With GW (G₀W₀@r²SCAN), we obtain for CdZn2HgSTe3 (Amm2) a calculated band gap of 0.88 eV. With r²SCAN, we obtain for Al3VZr2 (R-3m, no. 166) (uniaxial strain ∥ [0001]: -1.2%) a calculated band gap of 0.00 eV. Calculations on AlAgS2 (P-4m2, no. 115) (P = 1.5 GPa) with PBEsol yield a calculated band gap of 1.50 eV. In the lab, AlAgS2 (chalcopyrite, I-42d) at ambient pressure shows a band gap of 3.13 eV. Calculations on HgCd3Sb4As4 (R3m, no. 160) (biaxially strained by +1.5% in the (0001) plane) with r²SCAN yield a calculated band gap of 0.00 eV. Calculations on YZn2Si2 (C2/m) with HSE06 yield a calculated band gap of 0.00 eV. With HSE06, we obtain for Al2Co3Ge2 (Immm, no. 71) a calculated band gap of 0.00 eV. With WC, we obtain for NiPdLaP2 (I-4m2, no. 119) a calculated band gap of 0.00 eV. Calculations on chalcopyrite GaAgS2 (I-42d, no. 122) (uniaxial strain ∥ [001]: -0.75%) with HSE06 yield a calculated band gap of 2.24 eV. Experimentally, unstrained GaAgS2 (chalcopyrite, I-42d) has a band gap of 2.55 eV. Calculations on AgCu2ScY2O6 (C2, no. 5) with B1WC yield a calculated band gap of 3.73 eV. Calculations on CaScZn4 (F-43m) (on the lattice of CaYZn4) with HSE06 yield a calculated band gap of 0.00 eV. With LDA (VWN), we obtain for Hg2MgCl6 (C2/m, no. 12) a calculated band gap of 2.06 eV. Calculations on InTaO4 (Cmmm) (+1.5% biaxial strain in the (001) plane) with SCAN+rVV10 yield a calculated band gap of 2.84 eV.